HSE06 predicts that Mo-site Cr (CrMo) (site 2 of 3) in TiMo₃S₂Se₆ [P3m1] (1 in 12) has a density of states N(E) averaged over approximately EF ± 0.4 eV of 0.065 states/eV per atom. r²SCAN predicts that a neutral Fe-on-Co antisite (site 2 of 3) in FeCo5Al6 [Cmmm] (36-atom cell) has a density of states N(E) averaged over approximately EF ± 0.4 eV of 0.370 states/eV per atom. LDA predicts that Ag substituting for Ir (site 2 of 3) in Ir5Rh4Co [P4/mmm] (20% Ag) has a density of states N(E) averaged over approximately EF ± 0.4 eV of 1.220 states/eV per atom, a spin polarisation near the Fermi level of -4.85 %, a total magnetization of the cell of 1.416 μ_B and a maximum local spin moment of 1.293 μ_B. HSE06 predicts that W-site Ta (TaW) in SrWGaO₅ [C2/c] (1 in 4) has a density of states N(E) averaged over approximately EF ± 0.4 eV of 0.172 states/eV per atom.